Calculated properties

Formula & Case & Theory & Remark & Surface energy [J/m²] \\
\hline
(001) facet of polar orthorhombic HfO$_2$ (space group Pca21) & polar axis c, with water at a chemical potential of -1.5 eV from a free molecule's energy at 0 K, lowest termination found, mean of both sides, with H⁺ taken off on the polarization's positive face and H⁺ added on its negative one & r²SCAN+rVV10 & this method missed its lab check & 1.66 \\